CCSD(T)//ωB97X-D3(BJ) gives the gas-phase dissociative ionization e⁻ + SiEt3Cl → SiEt3 + Cl⁺ + 2 e⁻ (remark: not checked against measurements) a thermochemical reaction threshold ΔE(0 K) of 17.96 eV.

ωB97M-V//ωB97X-D3(BJ) predicts that the gas-phase ion-pair formation e⁻ + As(NH2)(NHtBu)2 → As(NH2)(NHtBu)⁻ + NHtBu⁺ (rearranged) + e⁻ (remark: not checked against measurements) has a thermochemical reaction threshold ΔE(0 K) of 6.94 eV.

CCSD(T)//ωB97X-D3(BJ) predicts that the gas-phase dissociative ionization e⁻ + Ge(OH)(OtBu) → Ge(OtBu)⁺ + OH + 2 e⁻ (remark: not checked against measurements) has a thermochemical reaction threshold ΔE(0 K) of 10.71 eV.

PBE0-D3(BJ)//ωB97X-D3(BJ) predicts that the gas-phase dissociative electron attachment e⁻ + Nb(CF3)Cl4 → Nb(CF3)Cl3 + Cl⁻ (remark: not checked against measurements) has a thermochemical reaction threshold ΔE(0 K) of -0.43 eV.

CCSD(T)//ωB97X-D3(BJ) gives the gas-phase ion-pair formation e⁻ + AlCl3(PMe3) → AlCl2(PMe3)⁺ + Cl⁻ + e⁻ (remark: not checked against measurements) a thermochemical reaction threshold ΔE(0 K) of 7.41 eV.

B2GP-PLYP-D3(BJ)//ωB97X-D3(BJ) gives the gas-phase dissociative ionization e⁻ + Mo(CO)4(py) → Mo(CO)3(py) + CO⁺ + 2 e⁻ (py: pyridine) (remark: not checked against measurements) a thermochemical reaction threshold ΔE(0 K) of 15.63 eV.

PBE0-D3(BJ)//ωB97X-D3(BJ) predicts that the gas-phase ion-pair formation e⁻ + Fe(dmbd)(CO)3 → Fe(CO)3⁻ + dmbd⁺ + e⁻ (dmbd: 2,3-dimethylbutadiene) (remark: not checked against measurements; the double hybrid and the other functionals disagree; a ground state's spin is unsure) has a thermochemical reaction threshold ΔE(0 K) of 9.06 eV.

r2SCAN-D4//ωB97X-D3(BJ) gives the gas-phase dissociative ionization e⁻ + BMe3(NHMe2) → BMe2(NHMe2) + CH3⁺ + 2 e⁻ (remark: not checked against measurements) a thermochemical reaction threshold ΔE(0 K) of 13.85 eV.

B2GP-PLYP-D3(BJ)//ωB97X-D3(BJ) predicts that the gas-phase dissociative ionization e⁻ + TePh2 → TePh + Ph⁺ + 2 e⁻ (remark: not checked against measurements) has a thermochemical reaction threshold ΔE(0 K) of 10.95 eV.

r2SCAN-D4//ωB97X-D3(BJ) predicts that the gas-phase dissociative electron attachment e⁻ + NbF5(NHMe2) → NbF4(NHMe2)⁻ + F (remark: not checked against measurements; a ground state's spin is unsure) has a thermochemical reaction threshold ΔE(0 K) of 5.27 eV.

CCSD(T)//ωB97X-D3(BJ) predicts that the electron-induced loss of a singly charged chlorine cation from gas-phase WCl4Br leaving neutral WCl3Br and 2 free electrons (remark: not checked against measurements; some of this molecule's thresholds have a large triples correction) has a thermochemical reaction threshold ΔE(0 K) of 15.61 eV.

PBE0-D3(BJ)//ωB97X-D3(BJ) predicts that the gas-phase dissociative ionization e⁻ + Mg(NEtMe)2 → Mg(NEtMe)⁺ (rearranged) + NEtMe + 2 e⁻ (remark: not checked against measurements) has a thermochemical reaction threshold ΔE(0 K) of 9.48 eV.

ωB97M-V//ωB97X-D3(BJ) gives the gas-phase dissociative ionization e⁻ + LaCl3(PMe3) → LaCl3⁺ + PMe3 + 2 e⁻ (remark: not checked against measurements) a thermochemical reaction threshold ΔE(0 K) of 11.35 eV.

CCSD(T)//ωB97X-D3(BJ) gives the gas-phase dissociative ionization e⁻ + GeCl2(PMe3) → GeCl(PMe3)⁺ + Cl + 2 e⁻ (remark: not checked against measurements) a thermochemical reaction threshold ΔE(0 K) of 10.03 eV.

CCSD(T)//ωB97X-D3(BJ) gives the gas-phase ion-pair formation e⁻ + GaF3(NHMe2) → GaF3⁻ + HNMe2⁺ + e⁻ (remark: not checked against measurements) a thermochemical reaction threshold ΔE(0 K) of 8.42 eV.

CCSD(T)//ωB97X-D3(BJ) gives the gas-phase dissociative electron attachment e⁻ + GaCl2(NC4H8) → GaCl2 + NC4H8⁻ (ligand: pyrrolidino) (remark: not checked against measurements) a thermochemical reaction threshold ΔE(0 K) of 2.68 eV.

CCSD(T)//ωB97X-D3(BJ) gives the gas-phase dissociative ionization e⁻ + PMe2(NEt2) → PMe2 + NEt2⁺ (rearranged) + 2 e⁻ (remark: not checked against measurements) a thermochemical reaction threshold ΔE(0 K) of 8.09 eV.

r2SCAN-D4//ωB97X-D3(BJ) predicts that the gas-phase dissociative ionization e⁻ + NbPhCl4 → NbCl4⁺ + Ph + 2 e⁻ (remark: not checked against measurements) has a thermochemical reaction threshold ΔE(0 K) of 9.68 eV.

PBE0-D3(BJ)//ωB97X-D3(BJ) predicts that the gas-phase ion-pair formation e⁻ + BCl2(NC4H8) → BCl2⁻ + NC4H8⁺ (rearranged) + e⁻ (ligand: pyrrolidino) (remark: not checked against measurements) has a thermochemical reaction threshold ΔE(0 K) of 9.34 eV.

PBE0-D3(BJ)//ωB97X-D3(BJ) predicts that the gas-phase dissociative electron attachment e⁻ + CrCp(CO)(NO) → Cr(CO)(NO)⁻ + Cp (remark: not checked against measurements; a ground state's spin is unsure) has a thermochemical reaction threshold ΔE(0 K) of 2.62 eV.

CCSD(T)//ωB97X-D3(BJ) gives the gas-phase dissociative ionization e⁻ + CuCp(PH3) → Cu(PH3) + Cp⁺ + 2 e⁻ (remark: not checked against measurements) a thermochemical reaction threshold ΔE(0 K) of 12.44 eV.

B2GP-PLYP-D3(BJ)//ωB97X-D3(BJ) gives the gas-phase dissociative ionization e⁻ + Si(OMe)3(dmp) → Si(OMe)2(dmp)⁺ + OCH3 + 2 e⁻ (dmp: 3-dimethylaminopropyl) (remark: not checked against measurements) a thermochemical reaction threshold ΔE(0 K) of 8.63 eV.

ωB97M-V//ωB97X-D3(BJ) gives the gas-phase ion-pair formation e⁻ + TiH(iPr)3 → TiH(iPr)2⁺ + iPr⁻ + e⁻ (remark: not checked against measurements) a thermochemical reaction threshold ΔE(0 K) of 8.24 eV.

CCSD(T)//ωB97X-D3(BJ) predicts that the gas-phase dissociative ionization e⁻ + Te(NEt2)(OH) → Te(NEt2) + OH⁺ + 2 e⁻ (remark: not checked against measurements) has a thermochemical reaction threshold ΔE(0 K) of 15.70 eV.

PBE0-D3(BJ)//ωB97X-D3(BJ) gives the gas-phase ion-pair formation e⁻ + AlMe2(hmds) → AlMe2⁺ + hmds⁻ + e⁻ (hmds: bis(trimethylsilyl)amido) (remark: not checked against measurements) a thermochemical reaction threshold ΔE(0 K) of 8.45 eV.

r2SCAN-D4//ωB97X-D3(BJ) gives the gas-phase dissociative electron attachment e⁻ + Ga(OH)(Me-amd)2 → Ga(Me-amd)2⁻ (rearranged) + OH (Me-amd: N,N'-dimethylacetamidinato) (remark: not checked against measurements) a thermochemical reaction threshold ΔE(0 K) of 3.21 eV.

PBE0-D3(BJ)//ωB97X-D3(BJ) predicts that the gas-phase dissociative electron attachment e⁻ + MgCp2(NH3) → MgCp(NH3) + Cp⁻ (remark: not checked against measurements) has a thermochemical reaction threshold ΔE(0 K) of 1.51 eV.

ωB97M-V//ωB97X-D3(BJ) predicts that the gas-phase dissociative ionization e⁻ + Co(CO)(NO)(NMe3) → Co(CO)(NO) + NMe3⁺ + 2 e⁻ (remark: not checked against measurements; spin-contaminated) has a thermochemical reaction threshold ΔE(0 K) of 8.97 eV.

r2SCAN-D4//ωB97X-D3(BJ) gives the gas-phase dissociative ionization e⁻ + Si(NH2)(NMe2)3 → Si(NH2)(NMe2)2 + NMe2⁺ (rearranged) + 2 e⁻ (remark: not checked against measurements) a thermochemical reaction threshold ΔE(0 K) of 9.82 eV.

CCSD(T)//ωB97X-D3(BJ) gives the gas-phase dissociative electron attachment e⁻ + ZrCpF2 → ZrF2 + Cp⁻ (remark: not checked against measurements; a ground state's spin is unsure) a thermochemical reaction threshold ΔE(0 K) of 2.95 eV.

CCSD(T)//ωB97X-D3(BJ) predicts that the gas-phase dissociative ionization e⁻ + AlCl2(dmae) → AlCl(dmae)⁺ + Cl + 2 e⁻ (dmae: 2-dimethylaminoethoxo) (remark: not checked against measurements) has a thermochemical reaction threshold ΔE(0 K) of 11.00 eV.

CCSD(T)//ωB97X-D3(BJ) gives the gas-phase dissociative electron attachment e⁻ + GaMe2Ph → GaMePh⁻ + CH3 (remark: not checked against measurements) a thermochemical reaction threshold ΔE(0 K) of 1.97 eV.